Computed values

r2SCAN+rVV10 gives a Ge atom (in GeH3; bonded to 3 H, and to Si and 2 Ni of the surface) of reacted GeH4 (split into GeH3 (on Ni and Si) and H (on Si)) on bare, unpassivated NiSi(010) (space group No. 62, Pnma setting, b shortest) (adsorbate coverage of 0.89 per nm²) (remark: the thin slab distorts; the surface is metastable, as it has a lower form; other products may be lower) a shortest Ge-H bond distance of 1.53 Å, a longest Ge–H bond length of 1.73 Å, an interatomic distance of the Ge-Si bond (adsorbate to substrate) of 2.38 Å, a smallest r(Ge–Ni) to a substrate atom of 2.41 Å, a length of the longest bond from germanium to surface nickel of 2.60 Å and a z coordinate relative to the highest non-hydrogen atom of the slab without adsorbate of 1.8 Å.